Computed values

Task: estimate the GFN1-xTB (tight binding) result for the niobium tungsten selenide NbWSe₄ (P-3m1) (remark: without LO-TO splitting).
Answer: highest-frequency Γ mode without LO–TO splitting 303 1/cm

Q: What does PBE+D3(BJ) give for MgZnO2 (Pmma) (+2% biaxial strain in the (100) plane) (remark: without LO-TO splitting)?
A: The highest-frequency Γ mode without LO–TO splitting is 509 1/cm.

Q: What does PET-OMat-S (machine-learned potential) give for NbMoCo (Ima2) (remark: without LO-TO splitting)?
A: The highest-frequency Γ mode without LO–TO splitting is 316 1/cm.

Task: estimate the r²SCAN result for trigonal K₃NaO₈Se₂ (+3% uniaxial deformation along [1-100], cell otherwise fixed) (remark: without LO-TO splitting).
Answer: highest-frequency Γ mode without LO–TO splitting 926 1/cm

Task: estimate the GGA-PBEsol result for the gallium aluminum phosphide GaAl₂P₃ (Imm2) (remark: without LO-TO splitting).
Answer: highest-frequency Γ mode without LO–TO splitting 440 1/cm

Task: estimate the PBE+D3(BJ) result for S₇SeW₄ (R3m) (biaxial ε∥ = +0.5%, (0001) plane) (remark: without LO-TO splitting).
Answer: highest-frequency Γ mode without LO–TO splitting 424 1/cm

Q: What does GGA-PBEsol give for Br₆Cs₂Se (Fm-3m) (biaxial ε∥ = +1%, (001) plane) (remark: without LO-TO splitting)?
A: The highest-frequency Γ mode without LO–TO splitting is 217 1/cm.

Q: What does GFN1-xTB (tight binding) give for Al4As3P (P-43m) (remark: without LO-TO splitting)?
A: The highest-frequency Γ mode without LO–TO splitting is 387 1/cm.

Task: estimate the GFN1-xTB (tight binding) result for fluorite-type CoSi₂ (Fm-3m) (remark: without LO-TO splitting).
Answer: highest-frequency Γ mode without LO–TO splitting 337 1/cm

Q: What does PET-OMat-S (machine-learned potential) give for CuAu₃ intermetallic (Pm-3m) (remark: without LO-TO splitting)?
A: The highest-frequency Γ mode without LO–TO splitting is 152 1/cm.

Q: What does GGA-PBE give for TiPt₂Pd intermetallic (P4mm) (remark: without LO-TO splitting)?
A: The highest-frequency Γ mode without LO–TO splitting is 260 1/cm.

Task: estimate the SevenNet-0 (machine-learned potential) result for TiCo₂Al intermetallic (P4/mmm) (-0.8% axial strain in the [001] direction) (remark: without LO-TO splitting).
Answer: highest-frequency Γ mode without LO–TO splitting 330 1/cm